compound & space group & system & functional & remark & result \\
\hline
tetragonal TiZrCN & P4mm, No. 99 & - & GGA-PBEsol & doubtful: two programs disagree under PBEsol & R at 589 nm 32.04 %; Im(ñ) at 589 nm 1.591 \\
cubic Nb₃Ru & Pm3̄n, No. 223 & - & r²SCAN & - & R at 589 nm 66.51 %; Im(ñ) at 589 nm 4.817; RI at 193 nm 1.428; Im(ñ) at 193 nm 2.874 \\
orthorhombic TiPdGe & Pnma, No. 62 & -1.5% biaxial (100) strain at constant perpendicular cell length & GGA-PBEsol & - & R at 589 nm 55.44 %; RI at 589 nm 3.332; Im(ñ) at 589 nm 3.339; RI at 193 nm 1.637; Im(ñ) at 193 nm 2.034 \\
tetragonal NiAg₈ & I4/mmm, No. 139 & - & r²SCAN & - & R at 589 nm 83.36 %; RI at 589 nm 0.917; Im(ñ) at 589 nm 4.286; Im(ñ) at 193 nm 1.419 \\
monoclinic LaYbH₂O₄ & Pm, No. 6 & -0.8% equibiaxial strain in (100) & HSE06+BSE & - & R at 589 nm 11.28 %; RI at 589 nm 2.011 \\
tetragonal Ti₄RuRh & P4/mmm, No. 123 & - & MS2 & - & R at 589 nm 59.33 %; RI at 589 nm 4.118; Im(ñ) at 589 nm 3.783; RI at 193 nm 0.985; Im(ñ) at 193 nm 2.534 \\
hexagonal Mg₄Pt₂GaGe & P6̄m2, No. 187 & - & LAK & - & R at 589 nm 51.71 %; RI at 589 nm 3.010; Im(ñ) at 589 nm 2.976; RI at 193 nm 1.318; Im(ñ) at 193 nm 1.784 \\
GaAs5 & Cc & at 6 GPa & r²SCAN+D3(BJ) & - & R at 589 nm 71.12 %; RI at 589 nm 3.428; Im(ñ) at 589 nm 5.279; RI at 193 nm 0.975; Im(ñ) at 193 nm 2.336 \\